crystal	symmetry	system	functional	remark	formation energy [eV]
cubic Nb15In	Pm-3m	neutral In antisite on the Nb site (site 3 of 4), 32-atom simulation cell, Nb-rich chemical potentials	r²SCAN	-	0.41
orthorhombic W3Ti5Si8	Pmm2	neutral Si vacancy (site 3 of 4), 32-atom supercell, elemental reference states	HSE	doubtful: it includes the strain energy of another functional's geometry	2.81